Simulation summary

crystal	space group	case	method	remark	isotropic ⁶⁷Zn hyperfine coupling a [MHz]	axial ⁶⁷Zn hyperfine coupling b (A∥ = a + 2b) [MHz]
wurtzite GaN	P63mc	Mn on Ga's site next to Zn on Ga's site, charge 0, spin 3/2, about Cs symmetry, nucleus: Zn with 4 N at 2.00 to 2.13 Å, part of the defect, 3.2 Å from the atom with the most spin	DD-PBE0 on HSE06 geometries	the isotropic part lacks core polarization	3.47	-0.06
wurtzite ZnO	P63mc	Ag on Zn's site next to Ga on Zn's site, charge +1, spin 1/2, about C1 symmetry, nucleus: Zn with 4 O at 1.96 to 1.99 Å, 3.08 Å from the atom with the most spin	PBEsol on HSE06 geometries	the isotropic part lacks core polarization	-4.96	1.22
alpha-Al2O3	-	zinc-zinc pair (Zn_Al–Zn_Al), charge -1, spin 1/2, about C1 symmetry, nucleus: Zn with 6 O at 1.92 to 2.16 Å, part of the defect, 2.08 Å from the atom with the most spin	DD-PBE0 on HSE06 geometries	HSE06, which gave the structure, may spread the hole too far; the isotropic part lacks core polarization	-45.8	9.92